Simulation summary

Task: estimate the HSE06@PBE result for a sheet of BiSbTe3.
Answer: electron affinity 4.01 eV

Q: What does MS2 give for a two-dimensional (2D) nanosheet of ordered In₀.₅Ga₀.₅Te (remark: doubtful)?
A: The electron affinity is 3.90 eV.

Task: estimate the HSE06@PBE result for a two-dimensional (2D) nanosheet of MoSeTe (-1.5% uniaxial strain along a shortest lattice vector) (remark: doubtful).
Answer: electron affinity 3.06 eV

Task: estimate the HSEsol result for a two-dimensional (2D) nanosheet of Bi₂SeTe₂ (remark: doubtful).
Answer: electron affinity 4.81 eV

Task: estimate the HSE06@PBE result for a sheet of BiSb3Se3Te3 (remark: doubtful).
Answer: electron affinity 4.42 eV

Task: estimate the HSE06@PBE result for a two-dimensional (2D) nanosheet of Bi₃Sb₃SeS₂Te₆ (-0.8% biaxial strain in its plane) (remark: doubtful).
Answer: electron affinity 3.65 eV

Task: estimate the DFT-HSE06 result for a sheet of Y2OSe2 (on the lattice of Bi2OSe2).
Answer: electron affinity 4.02 eV

Task: estimate the PBE+D3 result for a two-dimensional (2D) nanosheet of germanium carbide (+1.6% uniaxial strain along a shortest lattice vector, other dimensions held).
Answer: electron affinity 2.50 eV